1. (110)-oriented CsCl-type cesium iodide surface, 16.5 Å film: DFT-r2SCAN ionisation energy 5.19 eV; vs experimental value: CsI (Pm-3m): ionisation energy 6.4 eV (photoemission threshold)
2. HfZrS4 (space group C2/m), sheet, 2 layers: rev-vdW-DF2 cleavage energy 0.33 J m-2
3. FeNi4 intermetallic (space group #12), platinum-on-nickel substitution (Pt_Ni), 1 in 24: DFT-r2SCAN (remark: doubtful: it includes the strain energy of another functional's geometry) ΔE_sub -0.31 eV
4. CdPbSeTe (space group P3m1), (11-20) surface, 9.2 Å film: DFT-PBEsol surface energy σ 0.18 J m-2
5. cesium indium iodide CsInI2 (space group #164), (10-10) surface plane, 9.0 Å film: DFT-PBEsol (remark: doubtful: it includes the strain energy of another functional's geometry) surface energy σ 0.08 J m-2
6. KCaCO3F, (11-20) thin film, about 8 Å thick, with Se for the outermost O: DFT-PBE conduction band minimum below the vacuum level 2.09 eV
7. AlCu intermetallic (space group #59): PBE+D4 (remark: doubtful: it includes the strain energy of another functional's geometry) ΔEf -0.15 eV/atom; vs experimental value: AlCu (C2/m): formation enthalpy -9.8 kcal/mol (298 K)
8. ordered Mg0.4Zn0.6S (space group #160), indium-on-magnesium substitution (In_Mg) (site 2 of 2), 1 in 8: DFT-r2SCAN ΔE_sub 3.23 eV